Simulation summary

Crystal, Space group, Case, Functional, Remark, Result
Ta_2/α-cristobalite SiO2(101) with 4.9 single Si–OH groups per nm², -, "lowest-energy structure found, unreacted with the surface", DFT-PBEsol, the same calculation in r2SCAN+rVV10 missed its lab check; may include a change of the surface itself; rests on an intact structure that is metastable against reacting with the surface, E/atom above the bulk metal 5.07 eV; cluster binding energy per atom with respect to atoms in vacuum (> 0 if bound) 3.86 eV
amorphous InGaZnO4 with a low mass density of 4.75 g cm⁻³, -, "Ga atom (bonded to 4 O; 3.39 Å from the defect) at an O vacancy (charge +2; the missing O was bonded to 1 In and 2 Zn; nearest metals In at 2.3 Å, Zn at 2.5 Å, Zn at 2.8 Å, Ga at 3.2 Å and Ga at 3.4 Å)", DFT (r2SCAN), "not checked against measurements; a learned potential made the glass; without the cell's charged background, about 0.2 eV higher per unit of positive charge; with the core hole its sign may differ", initial-state Ga 1s core-level binding energy shift relative to the Ga average in the defect-free film 0.69 eV; initial-state Ga 1s core-level binding energy shift relative to the same atom in the defect-free structure 0.91 eV
dimerized Si(100)-(2×1) with one terminal Si-F bond per dimer atom, -, "etch step (*Si)2(*SiF)CF + HF(g) → (*Si)2CHF + *SiF2 (HF breaking the C-Si dimer bond; C in place of the reacting Si atom), in-plane cell area of 1.18 nm²", rev-vdW-DF2//r²SCAN+rVV10, not checked against measurements, adsorption energy E_ads before reaction (negative = exothermic) -0.20 eV; E_rxn (product minus isolated reactants) -2.22 eV
bare amorphous HfO2, -, "reaction Hf* + CH3COOH(g) → Hf(CH3COO)* + H* (on O) at a top Hf atom (originally bonded to 5 O), 1.19 nm² cell", rev-vdW-DF2//r²SCAN+rVV10, not checked against measurements; one patch of a glass that a learned potential made, reaction energy of the ligand uptake step -2.55 eV
O2 adsorbate on a clean Cu2O(111) substrate, -, "adsorbed without dissociation, 0.81/nm²", r²SCAN+rVV10, not checked against measurements, "adsorption energy, negative when adsorption is favourable -0.89 eV"
polar orthorhombic (Pca21) HfO2 with Y on 12.5% of the cation sites and compensating vacancies on 3.12% of the O sites, -, "(111) film at +2% biaxial strain, one quasi-random Hf28Y4O62 cell", r²SCAN+rVV10, not checked against measurements, cell length a 5.272 Å; unit-cell edge b 5.104 Å; cell length c 5.134 Å
reaction Ru(acac)3(g) + 24 O3(g) → Ru(s) + 15 CO2(g) + 21/2 H2(g) + 24 O2(g), -, acac: acetylacetonate, ωB97M-V with measured sublimation enthalpies, this method missed its lab check, ΔH_rxn(298 K) -94.13 eV
α-alumina, -, "complex of Cl incorporated on the O sublattice and a vacant O site, in the q = +1 charge state", DFT (r2SCAN), such values missed their lab check, initial-state O 1s core-level binding energy shift relative to the pristine crystal for an atom 2.2 Å from the defect center 0.44 eV; initial-state O 1s core-level binding energy shift relative to the pristine crystal for an atom 2.3 Å from the defect center 0.65 eV; initial-state O 1s core-level binding energy shift relative to the pristine crystal for an atom 2.4 Å from the defect center 0.59 eV; initial-state O 1s core-level binding energy shift relative to the pristine crystal for an atom 3.0 Å from the defect center 0.70 eV; initial-state O 1s core-level binding energy shift relative to the pristine crystal for an atom 3.1 Å from the defect center -0.28 eV; initial-state O 1s core-level binding energy shift relative to the pristine crystal for an atom 3.4 Å from the defect center 0.64 eV
bond scission of adsorbed HCOOH that gives COOH* and H* on molybdenum (321), -, -, rev-vdW-DF2, -, "length of the breaking C-H bond in the transition state 1.41 Å; absolute value of the transition-state imaginary frequency, frozen slab 489 cm⁻¹; Bader charge on the adsorbate in the transition state (net) -0.92 e; ΔE_ZPE‡ for the forward reaction -0.13 eV"
beta-Si3N4, P63/m, "interstitial Pt, net spin 1 μB at charge +1 and 0 μB at charge 0", DFT (r2SCAN), this method missed its lab check, (+1/0) defect level above the top of the valence band 1.22 eV; (+1/0) defect level below the bottom of the conduction band 3.77 eV
nickel monosilicide (NiSi), "Pnma, no. 62", Li incorporated on the Ni sublattice, DFT (r2SCAN), not checked against measurements, "defect formation energy of dissolved Li, chemical potentials fixed by bulk Li and bulk Ni 1.77 eV"
gas-phase reaction B(NEt2)3 + NH3 → B(NH2)(NEt2)2 + HNEt2, -, -, transition-state theory on PBE0-D3(BJ), not checked against measurements; the barrier from the reactants' complex may be much higher, log10 of the rate per molecule in s⁻¹ at a co-reactant partial pressure of 100 Pa and 200 °C -10.6; log10 of the rate per molecule in s⁻¹ at a co-reactant partial pressure of 100 Pa and 300 °C -8.3; log10 of the rate per molecule in s⁻¹ at a co-reactant partial pressure of 100 Pa and 400 °C -6.6
a free-standing (100) film of 8 cation layers cut from rock salt (Fm-3m) MgO, -, "in-plane lattice relaxed, with areas as cut, bare", r²SCAN+rVV10, not checked against measurements, "layer-averaged bond length for cation layer 1 (layer 1 outermost, both faces averaged) 2.076 Å; layer-averaged bond length for cation layer 2 (layer 1 outermost, both faces averaged) 2.086 Å; layer-averaged bond length for cation layer 3 (layer 1 outermost, both faces averaged) 2.082 Å; layer-averaged bond length for cation layer 4 (layer 1 outermost, both faces averaged) 2.082 Å"
4H-SiC (P63mc) with Ge on 1.56% of the Si sites (7.6×10²⁰ cm⁻³), -, "periodic array of neutral dopants, site beside 4 C (hexagonal), at the undoped r2SCAN lattice, site symmetry 3m, no spin-orbit coupling", DFT (r2SCAN), "not checked against measurements; another form is close in energy, and other methods may prefer it", "valence-band shift ΔEv relative to the undoped crystal, aligned at the host cores 0.005 eV; Bloch spectral weight of the VB edge 99 %; fraction of the valence band edge state on germanium 0.6 %; host-core-aligned shift of the conduction band minimum (CBM) with doping 0.011 eV; unfolded spectral weight of the conduction band minimum 99 %; fraction of the conduction band edge state on germanium 1.0 %"
CH2CHCH(ads) → CHCHCH(ads) + H(ads) on Si-terminated PtSi(011) (axes b < a < c), -, -, RPBE//rev-vdW-DF2, "the barrier may be too low, as DFT didn't follow the whole path", transition-state energy relative to the adsorbed reactant 1.65 eV